First-principles data

formula; space group; case; functional; remark; result
Zr3NbGa2C2 (11-20) surface; P3m1; 6.5 Å film; GGA-PBEsol; -; work function 3.08 eV
Ti5Al11; P4mm; Ti(Al)^× (site 1 of 7), 32-atom cell; HSE; -; density of states within about 0.4 eV of the Fermi level 0.345 states/eV per atom
HgPb2Br4 (0 0 1) surface; C2/m; 14.4 Å film; r²SCAN; -; calculated smallest direct gap 2.554 eV
Ni9ZnSi2; P4/mmm; neutral Zn-on-Si antisite, 48-atom cell; GGA-PBEsol; -; "density of states within about 0.4 eV of the Fermi level 0.968 states/eV per atom; spin polarisation near the Fermi level -21.33 %; net spin moment of the cell 7.405 μB; largest spin moment on one atom 0.324 μB"
Sc5Pd4Si6; Immm; Ag(Pd), 12.5% Ag; r²SCAN; -; "lattice constant a 3.988 Å; lattice constant b 9.513 Å; lattice constant c 13.21 Å; mean distance from the doped site to its 11 nearest neighbours 2.850 Å; change in volume per atom 0.605 %"
Mn6ZnGeN2; P4/mmm; -; r²SCAN; doubtful; "density of states within about 0.4 eV of the Fermi level 0.506 states/eV per atom; spin polarisation near the Fermi level -47.34 %; largest spin moment on one atom 3.361 μB"
SrAg5Se4; Immm; V(Se)^× (4-fold site), 30-atom cell; HSE; -; density of states within about 0.4 eV of the Fermi level 0.226 states/eV per atom
SnGeSe4; C2/c; two-dimensional (2D) nanosheet, 2 layers; N12; -; electron affinity 5.22 eV
Sc2IrCo; Fm-3m; -; HISS; -; "density of states within about 0.2 eV of the Fermi level 0.292 states/eV per atom; spin polarisation near the Fermi level -16.31 %; largest spin moment on one atom 1.589 μB"
LaAu2In; P63/mmc; -; GGA-PBEsol; -; bulk modulus 93 GPa
InGaAs2; -; (110) film, about 8 Å thick, with Sb for the outermost As; HSE; -; electron affinity 3.62 eV
Rb2MgFeH6; P-3m1; neutral H vacancy, 60-atom cell; B1WC; doubtful: the run may have ended in a false, metastable or unconverged electronic or spin state; "calculated widest gap near the Fermi level 2.293 eV; calculated gap between filled and empty levels 2.293 eV; largest spin moment on one atom 0.748 μB"
MgZn2SSe2; Cm; I(Se) (site 3 of 4), 1 in 8; r²SCAN; -; "lattice constant a 21.07 Å; lattice constant b 4.069 Å; lattice constant c 7.037 Å; mean distance from the doped site to its 4 nearest neighbours 2.852 Å; change in volume per atom 4.259 %"
Au5Ag2Zn5; C2/m; Co(Au) (next to 4 Ag, 2 Au and 6 Zn), 1 in 15; GGA-PBEsol; -; "spin polarisation near the Fermi level -10.04 %; net spin moment of the cell 0.758 μB; largest spin moment on one atom 0.857 μB"
HfTiBi; Pnma; Bi(Hf)^×, 24-atom cell, from the pure elements; HSE; doubtful: it includes the strain energy of another functional's geometry; formation energy 2.33 eV
Ca3La5Se8; R-3m; Ca(Se)^× (next to 3 Ca and 3 La), 32-atom cell, from the pure elements; HSE; doubtful: it includes the strain energy of another functional's geometry; formation energy 7.30 eV
InGaAlSb3; P3m1; V(In)^× (site 2 of 2), 36-atom cell; DFT-LDA; doubtful: the moment doesn't fit the electron count, so bands are partly filled on this k-mesh; calculated gap between filled and empty levels 0.000 eV
V9Ir (1 0 0) surface; C2/m; 18.0 Å film; HSEsol; doubtful: it includes the strain energy of another functional's geometry; surface energy 3.73 J/m2
Co5Pt6Ni; Immm; (001) surface, 16.9 Å film; GGA-PBEsol; -; "mean distance to the nearest neighbour 2.578 Å; distance between the film's outermost nuclei 15.06 Å; shortest distance between two atoms 2.520 Å"
SrSnS2; P21/m; -; r²SCAN; -; formation energy -1.43 eV/atom
AgAl; Fd-3m; In(Al), 1 in 16; HSE; -; substitution energy 0.24 eV
Cd4SnS5; I4/mmm; (110) surface, 10.9 Å film; rev-vdW-DF2; doubtful: it includes the strain energy of another functional's geometry; surface energy 0.42 J/m2
MnBiSe2Br; Pnma; (001) surface, 12.7 Å film; r2SCAN+rVV10; not the ground state; calculated band gap 0.60 eV
Zr5AlSn2; C2/c; Zr(Sn)^×, 32-atom cell, from the pure elements; HSE; doubtful: it includes the strain energy of another functional's geometry; formation energy 2.47 eV